crystal  symmetry  functional  remark  E_f [eV atom⁻¹]  expt.
rutile-type ZrO2  P42/mnm  PBEsol  -  -3.48  ZrO2 (phase not stated): formation enthalpy -1096.7 kJ/mol
Pb3Zn3S4Te2  P3m1, #156  AM05  -  -0.41  -
PtTe2O6F2  P-3, #147  TM  doubtful: it includes the strain energy of another functional's geometry  -0.92  -
Sr3In2O6  I4/mmm  MACE-MPA-0 (machine-learned potential)  -  -2.31  -